First-principles data

Crystal; Case; Method; Remark; Preferred charge state in the p-type limit (Fermi level at the Al0.25Ga0.75N VBM) [e]; Equilibrium charge state with EF at the conduction band edge of Al0.25Ga0.75N [e]
Ga_Si near the SiO2/Al0.25Ga0.75N polar-face interfaces; 5.8 Å into amorphous SiO2 from interface 2 (N face, (000-1), of Al0.25Ga0.75N), site bonded to 4 O; r²SCAN; "one site in one model; shallow levels aren't counted; includes a wider rearrangement of the stack"; 2; -1